crystal	space group	system	functional	remark	result
the gas-phase ligand exchange Ir(acac)(CO)2 + Al(CH3)3 → Ir(CH3)(CO)2 + Al(acac)(CH3)2	-	acac: acetylacetonate	ωB97X-D3(BJ)	-	molar reaction entropy ΔrS at T = 298 K and p = 1 bar 17.4 J/(mol K); reaction zero-point energy change ΔE_ZPE -0.7 kJ mol⁻¹
atomic O adsorbed on hydroxylated monoclinic ZrO₂(1̄11), with 4.5 bridging OH per nm²	-	coverage 0.75 per nm²	RPA+rSE@PBEsol//r2SCAN+rVV10	not checked against measurements; a bond of the surface opens	ΔE_ads (negative means binding) -2.58 eV
tetragonal BaTiO3	P4mm	interstitial Zn	DD-RSH-CAM	the perfect host is probably unstable at 0 K; a lower state may be missing; this method missed its lab check	trap level Et − Ev (+1/+2) 3.86 eV; trap depth Ec − Et (+1/+2) 0.48 eV
TeH⁻ formation through loss of neutral NCO in DEA to gaseous TeH(NCO)	-	-	CCSD(T)//ωB97X-D3(BJ)	not checked against measurements	thermodynamic threshold (T = 0 K) 0.42 eV
TaRhGe	Pnma, #62	r2SCAN structure, axes b < a < c	r2SCAN	-	specific Sharvin conductance, (001) plane 0.109 ×10¹⁵ S/m²; specific Sharvin conductance, (100) plane 0.118 ×10¹⁵ S/m²; specific Sharvin conductance, (010) plane 0.130 ×10¹⁵ S/m²; specific Sharvin conductance, (110) plane 0.126 ×10¹⁵ S/m²; specific Sharvin conductance, (101) plane 0.110 ×10¹⁵ S/m²; specific Sharvin conductance, (011) plane 0.125 ×10¹⁵ S/m²
hydroxyl-terminated monoclinic HfO₂(1̄11) with 2.3 terminal and 2.3 bridged OH per nm²	-	band of the C-O stretch of CO bonded to Mo (the lower in wavenumber of 2 such; 2 modes per cell) at the reacting site after the step Mo(CO)6 → Mo(CO)5* + CO, 1.3 nm² cell	PBEsol	the product may have lower forms	average bond length for the stretching mode 1.155 Å
fluorinated α-phase Al₂O₃(0001) with 15.3 F per square nanometre	-	ligand transfer F* + AlCl(CH3)2 → Cl* + AlF(CH3)2, which hands Cl to a top Al atom (originally bonded to 3 O and 3 F; already with 2 Cl in place of as many F), 1.37 nm² cell	RPBE//r2SCAN+rVV10	r2SCAN+rVV10 missed its lab check on barriers; a lower path may exist; a surface atom is also pulled from its site	E(TS) − E(adsorbed state) 1.79 eV; saddle-point energy relative to the separated reactants 2.04 eV; reverse barrier from an intermediate 2.35 eV
interstitial O near the interface of HfO2/SiO2 on Si(001)	-	3.5 Å into the Si from interface 1, the upper (001) face of Si against SiO2, bonded to 2 Si at charge 0	HISS	one site in one model; shallow levels aren't counted	single stable charge state over the full range of EF in the Si gap 0.00 e
InCl₂(H₂O)–SbH₂ + H₃O⁺(aq) (In–Sb acid hydrolysis, InSb cluster model)	-	3 further explicit waters, etchant at 1 mol/L, hydrolysis	PBE0-D3(BJ)/SMD//B3LYP-D4	this method missed its lab check; includes the metal's uptake of water; the metal may hold too few waters	Gibbs free energy of the reactant complex relative to the separated reactants at 25 °C 22.3 kJ mol⁻¹; Gibbs energy of the first transition state relative to the separated reactants (2 H transfers, 25 °C) 98.8 kJ/mol; G_rel of the intermediate (bond retained, no new ligand but H₂O on the metal, T = 25 °C, isolated reactants as zero) 61.6 kJ mol⁻¹; relative Gibbs energy of the post-reaction complex (25 °C, separated reactants as zero) 58.8 kJ mol⁻¹
N_O defect in a-In-Ga-Zn-O with a cation ratio of In:Ga:Zn = 3:2:1	-	at an O site originally bonded to Zn at 2.01 Å, In at 2.04 Å, In at 2.10 Å	r2SCAN	a learned potential made the glass; not checked against measurements, and a related check on crystals missed; the RPA puts such levels lower in energy; one site in one model	trap depth Ec − Et (-1/+1) 0.57 eV
the gas-phase dissociation TaCl3(OiPr)⁺ → TaCl3 + OiPr⁺ (rearranged)	-	-	ωB97M-V//ωB97X-D3(BJ)	not checked against measurements; a ground state's spin is unsure; spin-contaminated	dissociation energy at 0 K 3.77 eV
O replacing N in the TiN(001)/m-ZrO₂(010)/TiN(001) MIM stack	-	in the electrode's outer plane at interface 1, at a site bonded to 5 Ti, 9.2×10¹³ per cm²	PBEsol	one site in one model; not checked against measurements	formation energy with EF at the electrode Fermi level, relative to O₂ and N₂ molecules -2.19 eV
fcc Rh(111) / ≈10 Å melt-quenched a-W₂C / fcc Rh(111)	-	mean of 3 small samples, listed from the bottom up, close-packed rows parallel, the two leads aligned	r2SCAN + Landauer transport	this method missed its lab check on sharp joins of pure metals; a learned potential made the glass; it has moments that may be an artifact	resistance-area product 2.58 fΩ m²
amorphous indium gallium zinc oxide with an atomic ratio of In:Ga:Zn = 2:2:1	-	O atom (bonded to 2 In and 1 Ga; 3.92 Å from the defect) at interstitial H (charge -1; as H on metal; nearest metals In at 1.9 Å, In at 1.9 Å, Zn at 3.0 Å, Ga at 3.3 Å and In at 3.4 Å)	r2SCAN	not checked against measurements; a learned potential made the glass; usually not the lowest form at this charge; without the cell's charged background, about 0.2 eV higher per unit of positive charge; with the core hole its sign may differ	initial-state O 1s core-level binding energy shift relative to the O average in the defect-free film 0.45 eV; O 1s binding energy shift without final-state effects, relative to the same atom in the absence of the defect -0.07 eV
Li/Ti co-substituted wurtzite AlN with cation-site fractions of 2.08% Li and 4.17% Ti	-	stress-free, one quasi-random Al45Ti2LiN48 cell	LDA	not checked against measurements	cell length a 3.102 Å; lattice constant c 4.937 Å
amorphous InGaZnO₄ quenched at 3 K/ps	-	Ga atom (neighbours O at 1.83, 1.86, 1.87 and 1.90 Å; nearest metal Zn at 3.16 Å; 2.92 Å from the defect) at interstitial H (charge +1; as a hydroxyl; nearest metals Ga at 2.4 Å, In at 2.6 Å, Zn at 2.7 Å, Zn at 2.7 Å and Ga at 2.9 Å)	HSE06 ΔSCF on r2SCAN geometries	not checked against measurements; a learned potential made the glass; without the cell's charged background, about 0.2 eV higher per unit of positive charge	Ga 2p chemical shift in binding energy, referenced to the average of all Ga sites in the defect-free film 0.10 eV
the reaction CH2CHC* → CHCHC* + H* on Si-terminated ZrSi2(021) (axes c < a < b)	-	-	r2SCAN+rVV10//rev-vdW-DF2	not checked against measurements	surface reaction energy ΔE, each adsorbate in its own cell -0.59 eV
the reaction cyclo[CH(CH2CH3)CH2CH2CH2CH2]* → cyclo[C(CH2CH3)CH2CH2CH2CH2]* + H* on Mo(110)	-	-	rev-vdW-DF2	-	C-H separation at the saddle point for the dissociating bond 1.56 Å; ν‡ (magnitude of the imaginary frequency, fixed slab) 862 cm-1; q_Bader(ads) at the TS -0.41 e; ZPVE correction to the forward barrier height -0.20 eV
thermally activated atomic layer deposition of NiSi on (111)-oriented, Ni/Si-terminated NiSi via alternating pulses of Ni(tmeda)Cl₂ (first) and Si₂H₆ (second)	-	doses: 10 Pa for 2 s then 100 Pa for 10 s, with 5 s purges, tmeda: tetramethylethylenediamine	a mean-field microkinetic model on optB88-vdW//rev-vdW-DF2 (worse than guessing on published processes)	this model missed its lab check; growth from the precursor alone may be false; the model has no sink for the precursor's carbon, so any that stays limits growth; some by-products' volatility is assumed; no growth of NiSi; that may be false, as this functional puts deposition too far uphill; not yet steady	net Ni atom uptake per ALD cycle at 100 °C 0.059 atoms/nm²; net Si atom uptake per ALD cycle at 100 °C 0.029 atoms/nm²
H-covered, 2×2-reconstructed InP(001) surface	-	neutral Te atom on P's site, one H on each dimer, 1.39 nm² cell	rev-vdW-DF2//r2SCAN+rVV10	r2SCAN+rVV10 missed its lab check; includes a rearrangement of the surface	segregation energy from the ninth atomic layer to the top atomic layer (a covered site) (negative if favourable) 0.21 eV
SiHCl₃ on Si-terminated tetragonal WSi₂(112)	-	-	detailed balance with unit sticking on rev-vdW-DF2	this method missed its lab check on binding energies	common logarithm of the desorption rate coefficient k_des in s⁻¹ at 200 °C 12.3; common logarithm of the desorption rate coefficient k_des in s⁻¹ at 300 °C 12.8; common logarithm of the desorption rate coefficient k_des in s⁻¹ at 400 °C 13.2
amorphous indium gallium zinc oxide with an atomic ratio of In:Ga:Zn = 1:3:2	-	O atom (bonded to 2 Ga and 1 Zn; 3.70 Å from the defect) at interstitial H (charge +1; as a hydroxyl; nearest metals Zn at 2.5 Å, In at 2.5 Å, Ga at 2.5 Å, Zn at 2.6 Å and In at 2.7 Å)	r2SCAN	not checked against measurements; a learned potential made the glass; without the cell's charged background, about 0.2 eV higher per unit of positive charge; with the core hole its sign may differ	initial-state O 1s core-level binding energy shift relative to the O average in the defect-free film -0.13 eV; O 1s binding energy shift without final-state effects, relative to the same atom in the absence of the defect 0.12 eV
F interstitial in amorphous In-Zn-O (In:Zn = 1:1)	-	at a site where it rests at charge -1 as a fluoride ion, with F bonded to Zn at 2.07 Å, In at 2.27 Å, Zn at 2.50 Å, Fermi level at the conduction band minimum, against ½F2	HSE06 (relaxed in HSE06)	a learned potential made the glass; not checked against measurements; one site in one model	formation energy of the defect in the -1 charge state -2.84 eV
hexacoordinate site on the (011̄2) face of GaF₃	-	reaction Ga* + 3 F* + 3 CH4(g) → Ga vacancy + Ga(CH3)3(g) + 3 HF(g) at a top Ga atom (originally bonded to 6 F), 2.01 nm² cell	rev-vdW-DF2//r2SCAN+rVV10	r2SCAN+rVV10 missed its lab check on which materials etch	overall reaction energy per removed atom 6.46 eV
amorphous HfO₂ sandwiched between TiN(001) electrodes with 5.2 additional O atoms/nm²	-	O atom (bonded to 1 H at 0.97 Å, 1 Ti at 2.20 Å and 2 Hf at 2.33 to 2.35 Å; bonded to the added H; 2.1 Å into the amorphous HfO2 from the electrode's outer plane) at H on O's site (2.6 Å into the amorphous HfO2 from the electrode's outer plane) in a stack	r2SCAN ΔSCF	atoms' shifts narrowly missed their lab check; one small model of the interface; the stack has a lower, rebuilt form; atoms move off their sites; the oxide's binding energies are probably too high	EB(O 1s) relative to EF, calibrated to one measured peak 531.90 eV
cation–anion codoped Pca2₁ HfO₂ (Ta on 12.5% of cation sites, N on 6.25% of anion sites)	-	stress-free, one quasi-random Hf28Ta4O60N4 cell, uniform polarization reversal with oxygen crossing the cation planes, through Pbcm	PBEsol	the same calculation in r2SCAN+rVV10 missed its lab check; real films switch at far lower fields	ideal coercive field from the steepest point of the switching energy profile, forward 17.5 MV/cm; intrinsic coercive field for backward switching, from the steepest slope of the energy path 18.0 MV/cm
amorphous indium gallium zinc oxide with an atomic ratio of In:Ga:Zn = 1:4:1	-	O atom (neighbours Ga at 1.98 Å (which has 5 O), In at 2.10 Å (5 O), Ga at 2.13 Å (4 O), In at 2.15 Å (6 O); 2.5 Å from the defect) at an O vacancy holding two H (charge +1; as H2; the missing O was bonded to 1 In and 2 Ga; nearest metals Ga at 2.1 Å, In at 2.5 Å, Ga at 2.6 Å, Ga at 2.9 Å and Ga at 3.4 Å)	r2SCAN	not checked against measurements; a learned potential made the glass; this form is never the stable one in HSE06	¹⁷O a_iso -29.8 MHz; principal ¹⁷O HFCC (smallest in magnitude) -23.4 MHz; intermediate-magnitude ¹⁷O A-tensor principal component -23.5 MHz; ¹⁷O hyperfine principal value (largest in magnitude) -42.5 MHz
LiPd	P6̄m2, #187	-	r2SCAN	not checked against measurements	squared Drude plasma frequency (ħω_p)² along a 52.5 eV²; square of the intraband plasma energy along the c axis 12.1 eV²
amorphous-phase MgSiO₃	-	reaction Mg-O + HF → Mg-F + H-O of one molecule with one Mg-O bond, at one 2.02 Å bond picked for a low product, with the attacked Mg bonded to 5 O, and the leaving O to 1 Si and 2 Mg at angles of 91° and 137° to the bond, with the molecule beside it, before it reacts	r2SCAN+rVV10	a learned potential made the glass; other bonds change too	internuclear distance r between the attacked magnesium and the leaving oxygen 2.04 Å; r(Mg_attacked–F_molecule) 1.93 Å; interatomic distance between the reacting molecule's F and the migrating H 1.19 Å; O···H distance (leaving atom to transferred atom) 3.74 Å
InAs (F-43m) with Cd replacing 1.56% of the In atoms (2.8×10²⁰ cm⁻³)	-	periodic array of neutral dopants, at the undoped r2SCAN+rVV10 lattice, no spin-orbit coupling	r2SCAN	not checked against measurements	scattering potential of the dopant for valence band holes (product of cell volume and r.m.s. matrix element, wave vector change 0.45 Å⁻¹, 0.17 eV from the band edge) 52 eV Å³
wurtzite gallium mononitride	P6₃mc, #186	Si_Ga–V_Ga complex, charge +1, spin 3/2, about C1 symmetry, nucleus: Ga with 4 N at 1.92 to 1.98 Å, 4.75 Å from the atom with the most spin	r2SCAN on HSE06 geometries	a state with opposed spins is lower; the ground state is unsure	CQ(⁶⁹Ga) -15.2 MHz; integrated spin magnetization in the atom's Voronoi volume -0.008 electrons
gas-phase reaction SiBr3Cl → SiBr3 + Cl	-	-	CCSD(T)//PBE0-D3(BJ)	not checked against measurements	heat of reaction, ΔH, at 298 K 435.5 kJ mol⁻¹